Relaxed structures from a DFT study of these cases, among others:
- a bilayer of GaSe-type Ga2SSe (S-Ga-Ga-Se from the bottom) on SnS2 in AbC AbbA stacking; sites lettered from the bottom, anions in capitals, strained to a common lattice
- a bilayer of GaSe-type Ga2SSe (S-Ga-Ga-Se from the bottom) on SnS2 in AbC BccB stacking; sites lettered from the bottom, anions in capitals, strained to a common lattice
- a bilayer of GaSe-type Ga2SSe (S-Ga-Ga-Se from the bottom) on SnS2 midway between AbC AbbA and AbC BccB stacking; sites lettered from the bottom, anions in capitals, strained to a common lattice
- a bilayer of GaSe-type Ga2SSe (S-Ga-Ga-Se from the bottom) on SnS2 in AbC CaaC stacking; sites lettered from the bottom, anions in capitals, strained to a common lattice
- a bilayer of GaSe-type Ga2SSe (S-Ga-Ga-Se from the bottom) on SnS2 sliding from AbC AbbA to AbC BccB stacking; sites lettered from the bottom, anions in capitals, strained to a common lattice
- a bilayer of GaSe-type Ga2SSe (S-Ga-Ga-Se from the bottom) on SnS2 with its upper layer shifted 1/6 of the cell's long diagonal from AbC CaaC stacking; sites lettered from the bottom, anions in capitals, strained to a common lattice
- a bilayer of GaSe-type Ga2SSe (S-Ga-Ga-Se from the bottom) on SnS2 with its upper layer shifted 5/12 of the cell's long diagonal from AbC CaaC stacking; sites lettered from the bottom, anions in capitals, strained to a common lattice
- a bilayer of GaSe-type Ga2SSe (S-Ga-Ga-Se from the bottom) on SnS2 with its upper layer shifted 7/12 of the cell's long diagonal from AbC CaaC stacking; sites lettered from the bottom, anions in capitals, strained to a common lattice

They can include metastable forms, forms that only their symmetry keeps from distorting, and reference structures, such as a clean host or a free molecule. Many lattices were held, and may come from another functional.

A free-standing sheet (2 Ga, 3 S, 1 Se and 1 Sn atoms), relaxed in r2SCAN+rVV10:
7
Lattice="3.1695 -1.8299 0 3.1695 1.8299 0 0 0 25" pbc="T T F"
S 0 0 6.776
Sn 2.113 0 8.242
S 4.226 0 9.709
S 4.226 0 13.513
Ga 0 0 14.551
Ga 0 0 16.985
Se 4.226 0 18.188

A free-standing sheet (2 Ga, 3 S, 1 Se and 1 Sn atoms), relaxed in r2SCAN+rVV10 with the layers' lateral shift held:
7
Lattice="3.1695 -1.8299 0 3.1695 1.8299 0 0 0 25" pbc="T T F"
S 0.006 0 6.932
Sn 2.116 0 8.398
S 4.217 0 9.865
S 5.297 0 13.376
Ga 1.066 0 14.413
Ga 1.044 0 16.847
Se 5.27 0 18.051

A free-standing sheet (2 Ga, 3 S, 1 Se and 1 Sn atoms), relaxed in r2SCAN+rVV10:
7
Lattice="3.1695 -1.8299 0 3.1695 1.8299 0 0 0 25" pbc="T T F"
S 0 0 7.128
Sn 2.113 0 8.594
S 4.226 0 10.061
S 0 0 13.163
Ga 2.113 0 14.199
Ga 2.113 0 16.634
Se 0 0 17.837

A free-standing sheet (2 Ga, 3 S, 1 Se and 1 Sn atoms), relaxed in r2SCAN+rVV10 with the layers' lateral shift held:
7
Lattice="3.1695 -1.8299 0 3.1695 1.8299 0 0 0 25" pbc="T T F"
S 6.335 0 7.096
Sn 2.111 0 8.562
S 4.232 0 10.029
S 0.523 0 13.205
Ga 2.639 0 14.241
Ga 2.645 0 16.675
Se 0.532 0 17.878

A free-standing sheet (2 Ga, 3 S, 1 Se and 1 Sn atoms), relaxed in r2SCAN+rVV10 with the layers' lateral shift held:
7
Lattice="3.1695 -1.8299 0 3.1695 1.8299 0 0 0 25" pbc="T T F"
S 6.337 0 7.063
Sn 2.112 0 8.529
S 4.23 0 9.996
S 1.058 0 13.235
Ga 3.173 0 14.272
Ga 3.167 0 16.706
Se 1.054 0 17.909

A free-standing sheet (2 Ga, 3 S, 1 Se and 1 Sn atoms), relaxed in r2SCAN+rVV10 with the layers' lateral shift held:
7
Lattice="3.1695 -1.8299 0 3.1695 1.8299 0 0 0 25" pbc="T T F"
S 0 0 7.09
Sn 2.113 0 8.556
S 4.225 0 10.022
S 1.594 0 13.21
Ga 3.706 0 14.246
Ga 3.689 0 16.68
Se 1.577 0 17.883

A free-standing sheet (2 Ga, 3 S, 1 Se and 1 Sn atoms), relaxed in r2SCAN+rVV10:
7
Lattice="3.1695 -1.8299 0 3.1695 1.8299 0 0 0 25" pbc="T T F"
S 0 0 7.114
Sn 2.113 0 8.579
S 4.226 0 10.045
S 2.113 0 13.175
Ga 4.226 0 14.21
Ga 4.226 0 16.644
Se 2.113 0 17.848

A free-standing sheet (2 Ga, 3 S, 1 Se and 1 Sn atoms), relaxed in r2SCAN+rVV10 with the layers' lateral shift held:
7
Lattice="3.1695 -1.8299 0 3.1695 1.8299 0 0 0 25" pbc="T T F"
S 6.335 0 6.932
Sn 2.11 0 8.398
S 4.233 0 9.865
S 3.154 0 13.376
Ga 5.271 0 14.413
Ga 5.296 0 16.847
Se 3.183 0 18.051

A free-standing sheet (2 Ga, 3 S, 1 Se and 1 Sn atoms), relaxed in rev-vdW-DF2:
7
Lattice="3.191 -1.8423 0 3.191 1.8423 0 0 0 25" pbc="T T F"
S 0 0 6.779
Sn 2.127 0 8.263
S 4.255 0 9.749
S 4.255 0 13.465
Ga 0 0 14.521
Ga 0 0 16.972
Se 4.255 0 18.198

A free-standing sheet (2 Ga, 3 S, 1 Se and 1 Sn atoms), relaxed in rev-vdW-DF2 with the layers' lateral shift held:
7
Lattice="3.191 -1.8423 0 3.191 1.8423 0 0 0 25" pbc="T T F"
S 0.007 0 6.931
Sn 2.131 0 8.414
S 4.244 0 9.901
S 5.333 0 13.331
Ga 1.073 0 14.386
Ga 1.052 0 16.838
Se 5.306 0 18.063

A free-standing sheet (2 Ga, 3 S, 1 Se and 1 Sn atoms), relaxed in rev-vdW-DF2:
7
Lattice="3.191 -1.8423 0 3.191 1.8423 0 0 0 25" pbc="T T F"
S 0 0 7.146
Sn 2.127 0 8.63
S 4.255 0 10.116
S 0 0 13.102
Ga 2.127 0 14.156
Ga 2.127 0 16.608
Se 0 0 17.834

A free-standing sheet (2 Ga, 3 S, 1 Se and 1 Sn atoms), relaxed in rev-vdW-DF2 with the layers' lateral shift held:
7
Lattice="3.191 -1.8423 0 3.191 1.8423 0 0 0 25" pbc="T T F"
S 6.376 0 7.107
Sn 2.124 0 8.591
S 4.263 0 10.077
S 0.526 0 13.149
Ga 2.657 0 14.204
Ga 2.663 0 16.656
Se 0.536 0 17.881

A free-standing sheet (2 Ga, 3 S, 1 Se and 1 Sn atoms), relaxed in rev-vdW-DF2 with the layers' lateral shift held:
7
Lattice="3.191 -1.8423 0 3.191 1.8423 0 0 0 25" pbc="T T F"
S 6.378 0 7.064
Sn 2.125 0 8.548
S 4.26 0 10.033
S 1.065 0 13.188
Ga 3.194 0 14.242
Ga 3.189 0 16.694
Se 1.062 0 17.92

A free-standing sheet (2 Ga, 3 S, 1 Se and 1 Sn atoms), relaxed in rev-vdW-DF2 with the layers' lateral shift held:
7
Lattice="3.191 -1.8423 0 3.191 1.8423 0 0 0 25" pbc="T T F"
S 0 0 7.086
Sn 2.128 0 8.569
S 4.255 0 10.055
S 1.604 0 13.166
Ga 3.731 0 14.22
Ga 3.715 0 16.672
Se 1.587 0 17.897

A free-standing sheet (2 Ga, 3 S, 1 Se and 1 Sn atoms), relaxed in rev-vdW-DF2:
7
Lattice="3.191 -1.8423 0 3.191 1.8423 0 0 0 25" pbc="T T F"
S 0 0 7.106
Sn 2.127 0 8.589
S 4.255 0 10.074
S 2.127 0 13.133
Ga 4.255 0 14.187
Ga 4.255 0 16.639
Se 2.127 0 17.865

A free-standing sheet (2 Ga, 3 S, 1 Se and 1 Sn atoms), relaxed in rev-vdW-DF2 with the layers' lateral shift held:
7
Lattice="3.191 -1.8423 0 3.191 1.8423 0 0 0 25" pbc="T T F"
S 6.377 0 6.927
Sn 2.125 0 8.411
S 4.262 0 9.897
S 3.175 0 13.334
Ga 5.306 0 14.389
Ga 5.332 0 16.84
Se 3.205 0 18.066

A free-standing sheet (2 Ga, 3 S, 1 Se and 1 Sn atoms), relaxed in optB86b-vdW:
7
Lattice="3.1842 -1.8384 0 3.1842 1.8384 0 0 0 25" pbc="T T F"
S 0 0 6.784
Sn 2.123 0 8.269
S 4.246 0 9.756
S 4.246 0 13.462
Ga 0 0 14.519
Ga 0 0 16.966
Se 4.246 0 18.194

A free-standing sheet (2 Ga, 3 S, 1 Se and 1 Sn atoms), relaxed in optB86b-vdW with the layers' lateral shift held:
7
Lattice="3.1842 -1.8384 0 3.1842 1.8384 0 0 0 25" pbc="T T F"
S 0.007 0 6.932
Sn 2.126 0 8.417
S 4.235 0 9.905
S 5.322 0 13.33
Ga 1.072 0 14.387
Ga 1.049 0 16.834
Se 5.294 0 18.062

A free-standing sheet (2 Ga, 3 S, 1 Se and 1 Sn atoms), relaxed in optB86b-vdW:
7
Lattice="3.1842 -1.8384 0 3.1842 1.8384 0 0 0 25" pbc="T T F"
S 0 0 7.14
Sn 2.123 0 8.625
S 4.246 0 10.111
S 0 0 13.108
Ga 2.123 0 14.164
Ga 2.123 0 16.612
Se 0 0 17.84

A free-standing sheet (2 Ga, 3 S, 1 Se and 1 Sn atoms), relaxed in optB86b-vdW with the layers' lateral shift held:
7
Lattice="3.1842 -1.8384 0 3.1842 1.8384 0 0 0 25" pbc="T T F"
S 6.363 0 7.103
Sn 2.12 0 8.587
S 4.254 0 10.074
S 0.524 0 13.153
Ga 2.651 0 14.21
Ga 2.658 0 16.657
Se 0.535 0 17.886

A free-standing sheet (2 Ga, 3 S, 1 Se and 1 Sn atoms), relaxed in optB86b-vdW with the layers' lateral shift held:
7
Lattice="3.1842 -1.8384 0 3.1842 1.8384 0 0 0 25" pbc="T T F"
S 6.365 0 7.062
Sn 2.121 0 8.546
S 4.251 0 10.033
S 1.062 0 13.19
Ga 3.187 0 14.247
Ga 3.182 0 16.694
Se 1.059 0 17.922

A free-standing sheet (2 Ga, 3 S, 1 Se and 1 Sn atoms), relaxed in optB86b-vdW with the layers' lateral shift held:
7
Lattice="3.1842 -1.8384 0 3.1842 1.8384 0 0 0 25" pbc="T T F"
S 0 0 7.083
Sn 2.123 0 8.567
S 4.245 0 10.054
S 1.601 0 13.169
Ga 3.723 0 14.225
Ga 3.706 0 16.672
Se 1.584 0 17.9

A free-standing sheet (2 Ga, 3 S, 1 Se and 1 Sn atoms), relaxed in optB86b-vdW:
7
Lattice="3.1842 -1.8384 0 3.1842 1.8384 0 0 0 25" pbc="T T F"
S 0 0 7.106
Sn 2.123 0 8.59
S 4.246 0 10.076
S 2.123 0 13.134
Ga 4.246 0 14.19
Ga 4.246 0 16.637
Se 2.123 0 17.865

A free-standing sheet (2 Ga, 3 S, 1 Se and 1 Sn atoms), relaxed in optB86b-vdW with the layers' lateral shift held:
7
Lattice="3.1842 -1.8384 0 3.1842 1.8384 0 0 0 25" pbc="T T F"
S 6.364 0 6.929
Sn 2.12 0 8.413
S 4.253 0 9.9
S 3.168 0 13.333
Ga 5.295 0 14.39
Ga 5.321 0 16.837
Se 3.199 0 18.065

A free-standing sheet (2 Ga, 3 S, 1 Se and 1 Sn atoms), relaxed in LDA:
7
Lattice="3.1348 -1.8098 0 3.1348 1.8098 0 0 0 25" pbc="T T F"
S 0 0 6.856
Sn 2.09 0 8.326
S 4.18 0 9.799
S 4.18 0 13.472
Ga 0 0 14.514
Ga 0 0 16.92
Se 4.18 0 18.127

A free-standing sheet (2 Ga, 3 S, 1 Se and 1 Sn atoms), relaxed in LDA with the layers' lateral shift held:
7
Lattice="3.1348 -1.8098 0 3.1348 1.8098 0 0 0 25" pbc="T T F"
S 0.005 0 7.019
Sn 2.093 0 8.489
S 4.171 0 9.963
S 5.235 0 13.331
Ga 1.052 0 14.372
Ga 1.036 0 16.778
Se 5.216 0 17.985

A free-standing sheet (2 Ga, 3 S, 1 Se and 1 Sn atoms), relaxed in LDA:
7
Lattice="3.1348 -1.8098 0 3.1348 1.8098 0 0 0 25" pbc="T T F"
S 0 0 7.276
Sn 2.09 0 8.747
S 4.18 0 10.221
S 0 0 13.071
Ga 2.09 0 14.113
Ga 2.09 0 16.52
Se 0 0 17.727

A free-standing sheet (2 Ga, 3 S, 1 Se and 1 Sn atoms), relaxed in LDA with the layers' lateral shift held:
7
Lattice="3.1348 -1.8098 0 3.1348 1.8098 0 0 0 25" pbc="T T F"
S 6.264 0 7.231
Sn 2.087 0 8.701
S 4.188 0 10.176
S 0.517 0 13.123
Ga 2.61 0 14.165
Ga 2.616 0 16.571
Se 0.526 0 17.778

A free-standing sheet (2 Ga, 3 S, 1 Se and 1 Sn atoms), relaxed in LDA with the layers' lateral shift held:
7
Lattice="3.1348 -1.8098 0 3.1348 1.8098 0 0 0 25" pbc="T T F"
S 6.266 0 7.18
Sn 2.088 0 8.649
S 4.185 0 10.124
S 1.048 0 13.168
Ga 3.139 0 14.209
Ga 3.131 0 16.615
Se 1.041 0 17.823

A free-standing sheet (2 Ga, 3 S, 1 Se and 1 Sn atoms), relaxed in LDA with the layers' lateral shift held:
7
Lattice="3.1348 -1.8098 0 3.1348 1.8098 0 0 0 25" pbc="T T F"
S 0 0 7.205
Sn 2.09 0 8.674
S 4.18 0 10.148
S 1.576 0 13.144
Ga 3.665 0 14.185
Ga 3.649 0 16.591
Se 1.559 0 17.798

A free-standing sheet (2 Ga, 3 S, 1 Se and 1 Sn atoms), relaxed in LDA:
7
Lattice="3.1348 -1.8098 0 3.1348 1.8098 0 0 0 25" pbc="T T F"
S 0 0 7.236
Sn 2.09 0 8.705
S 4.18 0 10.178
S 2.09 0 13.104
Ga 4.18 0 14.144
Ga 4.18 0 16.551
Se 2.09 0 17.758

A free-standing sheet (2 Ga, 3 S, 1 Se and 1 Sn atoms), relaxed in LDA with the layers' lateral shift held:
7
Lattice="3.1348 -1.8098 0 3.1348 1.8098 0 0 0 25" pbc="T T F"
S 6.266 0 7.017
Sn 2.087 0 8.487
S 4.186 0 9.96
S 3.122 0 13.333
Ga 5.215 0 14.374
Ga 5.235 0 16.78
Se 3.146 0 17.987

A free-standing sheet (2 Ga, 3 S, 1 Se and 1 Sn atoms), relaxed in r2SCAN+rVV10 with the layers' lateral shift held:
7
Lattice="3.1695 -1.8299 0 3.1695 1.8299 0 0 0 25" pbc="T T F"
S 3.168 1.824 7.012
Sn 2.112 -0.003 8.477
S 4.228 0.009 9.944
S 1.058 0.444 13.298
Ga 3.172 0.449 14.334
Ga 3.168 0.469 16.769
Se 1.054 0.469 17.972
